Simulation summary

Task: estimate the PBE+D3(BJ) result for B1 LiCl (+2% biaxial strain parallel to (001), zero out-of-plane strain).
Answer: lowest q = 0 optical phonon frequency ν_opt (minus sign if imaginary) 177.6 1/cm

Task: estimate the LDA result for rock salt TiN (uniaxial [111] strain of +1.5%).
Answer: lowest q = 0 optical phonon frequency ν_opt (minus sign if imaginary) 539.8 1/cm

Q: What does PET-MAD-S 1.6 (machine-learned potential) give for In2AsAlN4 in I-42m?
A: The lowest q = 0 optical phonon frequency ν_opt (minus sign if imaginary) is -121.3 1/cm.

Task: estimate the PET-OMAD-S (machine-learned potential) result for 4H-Ge in P6_3/mmc ((0001) biaxial strain, ε = -4.5%).
Answer: lowest q = 0 optical phonon frequency ν_opt (minus sign if imaginary) 43.17 1/cm

Q: What does MACE-MPA-0 (machine-learned potential) give for K2SiBrI5 in I4mm?
A: The lowest q = 0 optical phonon frequency ν_opt (minus sign if imaginary) is -27.35 1/cm.

Task: estimate the PET-OMAD-S (machine-learned potential) result for Cd3Pd in Pm-3m (uniaxial [001] strain of +1.5%).
Answer: lowest q = 0 optical phonon frequency ν_opt (minus sign if imaginary) 98.42 1/cm

Task: estimate the PET-OMat-S (machine-learned potential) result for CuAu-type InMg ((110) biaxial strain, ε = +2%) (remark: doubtful: it relaxed to a cell whose proportions differ from the given one's by over 8%).
Answer: lowest q = 0 optical phonon frequency ν_opt (minus sign if imaginary) 115.0 1/cm

Q: What does GGA-PBE give for SnSiO4 in Cmmm (on the lattice of TiSiO4)?
A: The lowest q = 0 optical phonon frequency ν_opt (minus sign if imaginary) is 48.76 1/cm, the mean clamped-ion dielectric constant is 3.810 and the orientationally averaged refractive index in the long-wavelength limit is 1.952.

Q: What does MACE-MPA-0+D3(BJ) (machine-learned potential) give for PtSnS2Se2 in P2/m?
A: The lowest q = 0 optical phonon frequency ν_opt (minus sign if imaginary) is 83.23 1/cm.

Q: What does GGA-PBE give for ordered Sn0.25Si0.75O2 in Immm?
A: The lowest q = 0 optical phonon frequency ν_opt (minus sign if imaginary) is -125.2 1/cm and the mean clamped-ion dielectric constant is 3.755.

Q: What does PBE+D3(BJ) give for trigonal Te in P3121 (at 1.5 GPa)?
A: The lowest q = 0 optical phonon frequency ν_opt (minus sign if imaginary) is 78.59 1/cm.

Q: What does GGA-PBEsol give for ordered ScIn0.5Ga0.5O3 in P-3m1 ((0001) biaxial strain, ε = +1%)?
A: The lowest q = 0 optical phonon frequency ν_opt (minus sign if imaginary) is 64.29 1/cm and the mean clamped-ion dielectric constant is 4.847.

Q: What does PET-OMat-S (machine-learned potential) give for AlCu3 in P4/mmm (uniaxially strained by -4.5% along [001], zero transverse strain)?
A: The lowest q = 0 optical phonon frequency ν_opt (minus sign if imaginary) is 156.5 1/cm.

Task: estimate the GGA-PBE result for L12 Pd3Sn in Pm-3m.
Answer: lowest q = 0 optical phonon frequency ν_opt (minus sign if imaginary) 103.8 1/cm

Task: estimate the GFN1-xTB (tight binding) result for ordered Sn0.1Si0.9 in R3m.
Answer: lowest q = 0 optical phonon frequency ν_opt (minus sign if imaginary) 41.68 1/cm

Q: What does SevenNet-0 (machine-learned potential) give for ordered PbZr0.5Hf0.5O3 in P4/mmm?
A: The lowest q = 0 optical phonon frequency ν_opt (minus sign if imaginary) is -127.9 1/cm.

Q: What does GGA-PBE give for Cd4YPO4 in P4/mmm?
A: The lowest q = 0 optical phonon frequency ν_opt (minus sign if imaginary) is 55.04 1/cm.

Q: What does PET-OMat-S (machine-learned potential) give for Hg6STe5 in Cm?
A: The lowest q = 0 optical phonon frequency ν_opt (minus sign if imaginary) is 15.46 1/cm.

Q: What does MACE-MPA-0 (machine-learned potential) give for ordered Hf0.5Zr0.5N in C2/m?
A: The lowest q = 0 optical phonon frequency ν_opt (minus sign if imaginary) is 91.78 1/cm.

Q: What does r²SCAN give for Cd2Zn2Se2TeS in P3m1 (on the lattice of Hg2Zn2Se2TeS)?
A: The lowest q = 0 optical phonon frequency ν_opt (minus sign if imaginary) is 28.99 1/cm.

Q: What does r2SCAN+rVV10 give for ZrGeTe in P4/nmm (uniaxial [001] strain of +2.4%)?
A: The lowest q = 0 optical phonon frequency ν_opt (minus sign if imaginary) is 88.19 1/cm.

Task: estimate the WC result for Ag2S in Pn-3m.
Answer: lowest q = 0 optical phonon frequency ν_opt (minus sign if imaginary) -26.53 1/cm

Q: What does SevenNet-l3i5 (machine-learned potential) give for Au2CaSi2 in I4/mmm?
A: The lowest q = 0 optical phonon frequency ν_opt (minus sign if imaginary) is 41.77 1/cm.

Task: estimate the SevenNet-l3i5 (machine-learned potential) result for Na2TaNbO6 in R3.
Answer: lowest q = 0 optical phonon frequency ν_opt (minus sign if imaginary) 71.31 1/cm